Simulation summary

Formula; Space group; Method; Calculated band gap [eV]; observed
cubic strontium titanate; #221; optB88-vdW; 1.86; band gap = 3.3 eV (cubic perovskite, indirect, approximate)